A 2D sheet of InSb₃S₆ in Cmc2₁, #36 (2 layers) was studied in rVV10, where its effective mass of electrons equals 0.25 m_e.

Within DFT-PBEsol, Ni₃PtSi₄ in Pm, #6 is found to have a transverse sound velocity v_t of the polycrystalline aggregate of 3.292 km s⁻¹ and a θ_D from the mean sound velocity of 470.4 K.

The point defect Rh_Hg in coloradoite (HgTe) (1 in 16) was studied in DFT-r2SCAN, where its unit-cell parameter a equals 6.531 Å, its ⟨d_NN⟩ (dopant site, 4-fold coordination) equals 2.563 Å and its volume change per atom equals -1.997 %.

The neutral point defect Bi_Se in laitakarite (Bi₄Se₂S) (28-atom cell) was studied in DFT-r2SCAN, where its electronic density of states near the Fermi level (within about 0.4 eV) equals 0.198 states/eV per atom.

HfFeRhAl(110) surface in F4̄3m, #216 (8.6 Å film) was studied in DFT-HSE06, where its electronic density of states near the Fermi level (within about 0.2 eV) equals 0.278 states/eV per atom, its degree of spin polarisation around E_F equals 26.01 % and its highest spin magnetic moment among all atomic sites equals 2.575 μ_B.

Within HISS, the (100) surface of NaBTiO4 in I-4 (12.3 Å film) is found to have a calculated band-gap energy of 3.03 eV.

Within DFT-r2SCAN, the neutral point defect V_N in Ti₆NO in R3̄, #148 (32-atom cell, from the pure elements) is found to have a defect formation energy of 4.27 eV.

The point defect Ta_V in AgVO₃ in C2/c, #15 (1 in 8) was studied in r2SCAN+rVV10 (remark: doubtful: this method may have relaxed the cell to another structure than the given one), where its calculated largest E_g near the Fermi energy equals 2.301 eV and its calculated energy gap between occupied and unoccupied states equals 2.301 eV.

Within EAM (force field), TaW₂Mo in Fm3̄m, #225 is found to have a B_0 of 265 GPa.

Within DFT-PBEsol, the (110) surface of Sc5Sb4S in I4/mmm (8.6 Å film) is found to have an E_vac − E_F of 4.02 eV.

TiRu₃Al₂ in P3̄m1, #164 was studied in DFT-r2SCAN, where its E_form equals -0.82 eV per atom.

TiV₃In₂ in Amm2, #38 was studied in DFT-r2SCAN, where its transverse sound velocity v_t of the polycrystalline aggregate equals 3.199 km s⁻¹ and its θ_D from the mean sound velocity equals 416.6 K.

Hf₃Ni₂Si₄ in C2/m, #12 was studied in DFT-PBEsol, where its electronic density of states near the Fermi level (within about 0.2 eV) equals 0.327 states/eV per atom, its modulus of rigidity (Hill average) equals 93.24 GPa, its E_Hill equals 237.7 GPa, its polycrystalline Poisson's ratio ν (Hill average) equals 0.275, its speed of sound (longitudinal, polycrystalline) equals 5.592 km s⁻¹ and its transverse sound velocity v_t of the polycrystalline aggregate equals 3.118 km s⁻¹.

Within DFT-HSE06, ullmannite-type IrSbSe(001) surface (12.4 Å film) is found to have a γ_surf of 1.25 J/m^2.

Within AM05, MgTl2SiTe4 in I-42m is found to have a calculated largest E_g near the Fermi energy of 0.459 eV and a calculated energy gap between occupied and unoccupied states of 0.459 eV.

ordered Cd₀.₂Hg₀.₈Se₀.₄Te₀.₆(100) surface in I4̄m2, #119 (6.8 Å film) was studied in r2SCAN+D4, where its calculated min. direct gap equals 0.713 eV.